{"compound": "β-gallium sesquioxide", "space_group": "C2/m, no. 12", "method": "AMSET without the carriers' screening of phonons (r²SCAN's bands fitted to HSE06's, with spin-orbit coupling)", "ratio of POP to total scattering rate for electrons in the pristine crystal at T = 900 K [%]": 98, "AMSET n-type PF_best/PF_worst at 900 K and the optimal doping for the best axis": 1.0, "AMSET-calculated best-axis power factor (PF) at 900 K, maximized over electron concentration [μW/(cm K²)]": 2.6, "n-type electrical conductivity from AMSET at a carrier density of 10¹⁹ cm⁻³ and T = 900 K [S/cm]": 25, "μe (n = 10¹⁹ cm⁻³, 900 K, AMSET) [cm2/V·s]": 16}
{"compound": "ordered Mg0.8Cd0.2Se", "space_group": "P3m1, no. 156", "method": "AMSET without the carriers' screening of phonons (r²SCAN's bands fitted to HSE06's, with spin-orbit coupling)", "ratio of POP to total scattering rate for electrons in the pristine crystal at T = 900 K [%]": 94, "AMSET n-type PF_best/PF_worst at 900 K and the optimal doping for the best axis": 68.5, "AMSET-calculated best-axis power factor (PF) at 900 K, maximized over electron concentration [μW/(cm K²)]": 2.9, "n-type electrical conductivity from AMSET at a carrier density of 10¹⁹ cm⁻³ and T = 900 K [S/cm]": 32, "μe (n = 10¹⁹ cm⁻³, 900 K, AMSET) [cm2/V·s]": 20}
{"compound": "LaGaSe2", "space_group": "Pm", "method": "AMSET without the carriers' screening of phonons (r²SCAN's bands fitted to HSE06's, with spin-orbit coupling)", "ratio of POP to total scattering rate for electrons in the pristine crystal at T = 900 K [%]": 97, "AMSET n-type PF_best/PF_worst at 900 K and the optimal doping for the best axis": 17.3, "AMSET-calculated best-axis power factor (PF) at 900 K, maximized over electron concentration [μW/(cm K²)]": 19.8, "n-type electrical conductivity from AMSET at a carrier density of 10¹⁹ cm⁻³ and T = 900 K [S/cm]": 29, "μe (n = 10¹⁹ cm⁻³, 900 K, AMSET) [cm2/V·s]": 18}
{"compound": "Mg5Se4S", "space_group": "Immm", "method": "AMSET without the carriers' screening of phonons (r²SCAN's bands fitted to HSE06's, with spin-orbit coupling)", "ratio of POP to total scattering rate for electrons in the pristine crystal at T = 900 K [%]": 99, "AMSET n-type PF_best/PF_worst at 900 K and the optimal doping for the best axis": 1.5, "AMSET-calculated best-axis power factor (PF) at 900 K, maximized over electron concentration [μW/(cm K²)]": 9.7, "n-type electrical conductivity from AMSET at a carrier density of 10¹⁹ cm⁻³ and T = 900 K [S/cm]": 22, "μe (n = 10¹⁹ cm⁻³, 900 K, AMSET) [cm2/V·s]": 14}